We ran r2SCAN with a full core hole on the O atom (of those within 4 Å) whose 1s level changes most at an O vacancy (charge +2) in a-InGaZnO (In:Ga:Zn = 1:1:2) (remark: such values missed their lab check; a learned potential made the glass; some sites aren't minima in HSE06; most sites include a lasting rearrangement of the glass) and found that its scatter (1σ) of the shift of the centroid of the O K-edge absorption (over 35 sites) is 0.24 eV, its shift of the centroid of the O K-edge absorption (relative to the same atom without the defect, mean over the 3 sites where it's bonded to 1 Ga and 2 Zn) is 0.08 eV, its shift of the centroid of the O K-edge absorption (relative to the same atom without the defect, mean over the 5 sites where it's bonded to 1 Ga and 3 Zn) is -0.16 eV, its shift of the centroid of the O K-edge absorption (relative to the same atom without the defect, mean over the 3 sites where it's bonded to 2 In and 2 Zn) is -0.14 eV, its shift of the centroid of the O K-edge absorption (relative to the same atom without the defect, mean over the 3 sites where it's bonded to 1 In, 1 Ga and 1 Zn) is 0.07 eV and its shift of the centroid of the O K-edge absorption (relative to the same atom without the defect, mean over the 5 sites where it's bonded to 1 In, 1 Ga and 2 Zn) is 0.09 eV.